Computed values

| compound | symmetry | system | theory | remark | result |
|---|---|---|---|---|---|
| hydroxylated (1̄11) surface of monoclinic HfO₂ with 2.3 terminal OH/nm² and 2.3 bridging OH/nm² | - | band of the O-H stretch of hydrogen-bonded OH bonded to Ga and Hf (one mode per cell) at the reacting site after the step O-H* + GaEt3 → O-GaEt2* + C2H6, 1.3 nm² cell | PBEsol | such values missed their lab check in r2SCAN+rVV10; the product may have lower forms | harmonic frequency 3589 cm⁻¹ |
| β-Si₃N₄(0001) functionalized with NH₂ at 6.0/nm² and NH at 6.0/nm² | - | band of the scissor of NH2 bonded to Si (one mode per cell) at the reacting site after the step N-H* + HfCl4 → N-HfCl3* + HCl, 1.5 nm² cell | rev-vdW-DF2 | such values missed their lab check in r2SCAN+rVV10; the product may have lower forms | harmonic frequency 1510 cm⁻¹ |
| monoclinic ZrO2 | P21/c | C on O's site next to Ge on Zr's site, charge +4, at a 3-fold site of O, C1 symmetry, local vibrational mode: the 2nd highest of 3, mainly a stretch of O-C | RPBE at r2SCAN's lattice | its lab check passed, but had no case like this | harmonic vibrational frequency 1377 cm⁻¹ |
| 2H-MoS₂ | P6₃/mmc, no. 194 | substitutional O on the S site neighboring a H interstitial defect, 2H polytype, at the measured lattice, charge 0, Cs symmetry, local vibrational mode: the 2nd highest of 4, a bend or wag of H across its bond to O | HSE06 | - | harmonic vibrational frequency 839 cm⁻¹ |
| bare Ru(0001) | - | band of the C-H stretch of CH3 bonded to N (the highest in wavenumber of 3 such; 2 modes per cell) at the reacting site after the step SiMe3* → SiMe2* + Me* (earlier: SiMe3(NMe2) dissociates at its bond to NMe2), 1.0 nm² cell | PBEsol | such values missed their lab check in r2SCAN+rVV10; the product may have lower forms | harmonic band position averaged over modes with intensities as weights 2901 cm⁻¹ |
| clean Si(100)-p(2×2) with buckled dimers | - | band of the Hf-Cl stretch of Cl bonded to Hf (mixed with the motion of the slab's own bonds; the lower in wavenumber of 2 such; 2 modes per cell) at the reacting site before the step HfCl3* → HfCl2* + Cl* (earlier: HfCl4 dissociates at its bond to Cl), 1.2 nm² cell | rev-vdW-DF2 | less sure, as it couples to atoms that were held | harmonic band position averaged over modes with intensities as weights 327 cm⁻¹ |
| ordered Hf₀.₅Zr₀.₅O₂ | Pc, no. 7 | substitutional Si on the Hf site neighboring substitutional Ta on the Hf site, polar orthorhombic phase, Hf and Zr in alternate (001) planes, charge +1, C1 symmetry, local vibrational mode: the 3rd highest of 3 | RPBE at r2SCAN's lattice | its lab check passed, but had no case like this; may lie within the host's longitudinal optical band | harmonic vibrational frequency 770 cm⁻¹ |
| (101)-oriented alpha-cristobalite SiO₂ with 4.9 Q3 Si-OH surface sites per nm² | - | gain peak (mostly the wag of CH2 bonded to C and O) in the infrared difference spectrum (after less before, reacting groups only, field normal to the surface, 20 cm-1 line width) of the step O-H* + Hf(OEt)4 → O-Hf(OEt)3* + EtOH, 1.6 nm² cell | r2SCAN+rVV10 | such values missed their lab check in r2SCAN+rVV10; the product may have lower forms | harmonic frequency 1394 cm⁻¹ |
| bare Co(0001) | - | band of the symmetric Co-Mo stretch of Mo bonded to Cl, four Co and two O (mixed with the motion of the slab's own bonds; one mode per cell) at the reacting site after the step MoO2Cl2 → MoO2Cl* + Cl*, 0.8 nm² cell | rev-vdW-DF2 | such values missed their lab check in r2SCAN+rVV10; the product may have lower forms; less sure, as it couples to atoms that were held | harmonic frequency 302 cm⁻¹ |
| alpha-Al2O3 | R-3c | C on O's site next to a vacancy of O, charge -1, C1 symmetry, local vibrational mode: the highest of 2 | HSE06 at r2SCAN's lattice | its lab check passed, but had no case like this | harmonic vibrational frequency 1058 cm⁻¹ |
| GaN | - | substitutional Be on the Ga site neighboring substitutional F on the N site, charge -1, C1 but nearly Cs symmetry, local vibrational mode: the 4th highest of 4, in a phonon gap | r2SCAN | its lab check passed, but had no case like this | harmonic vibrational frequency 377 cm⁻¹ |
| amorphous InGaZnO₄ with 6.9 OH/nm² | - | band of the twist of CH2 bonded to C and O (3 modes per cell) at the reacting site after the step O-H* + Si(OEt)4 → O-Si(OEt)3* + EtOH, 1.2 nm² cell | rev-vdW-DF2 | such values missed their lab check in r2SCAN+rVV10; one small patch, and a learned potential made the glass; the product may have lower forms | harmonic band position averaged over modes with intensities as weights 1269 cm⁻¹ |